First-principles data

Compound; Symmetry; Case; Functional; Result
Mg2Pt; P6_222; -1% biaxial strain in the (10-10) plane; PET-OMat-S (machine-learned potential); "E_strain 1.834 meV/atom; mean in-plane stress σ_∥ (positive = tensile) -1.544 GPa"
ordered In0.5Ga0.5; I-4m2; -; RPBE; "DOS near E_F (about ±0.2 eV) 0.514 states/eV per atom; avg. Fermi velocity v_F 12.79 10⁵ m/s"
ordered ZnTe0.5Se0.5; P-4m2; -0.5% biaxial strain in the (100) plane; PET-MAD-S 1.6 (machine-learned potential); average volume per atom 25 Å^3/atom
ordered Ga0.5Al0.5; P-3m1; +1.2% biaxial strain in the (0001) plane; PBE; "a-axis lattice constant 2.954 Å; c 14.29 Å; crystal density 4.459 g/cm^3; mean NN distance 2.891 Å; shortest Al–neighbor distance in the first coordination shell 2.856 Å; distance from aluminum to the furthest atom in its first coordination sphere 2.954 Å"
Fe12Pt3Pd; I4/mmm; -; PBEsol; net magnetization 2.0 μB/atom
Cs2HgGeBr6; P4/mmm; -2% biaxial strain in the (001) plane; SevenNet-l3i5 (machine-learned potential); average volume per atom 35 Å^3/atom
matlockite-type BaFBr; P4/nmm; +2.4% uniaxial strain along [110], other dimensions held; PBEsol; "mean NN distance 2.892 Å; shortest F–neighbor distance in the first coordination shell 2.656 Å; distance from fluorine to the furthest atom in its first coordination sphere 2.656 Å"
In2CH2; I-4m2; -; LDA; calculated energy band gap 0.5 eV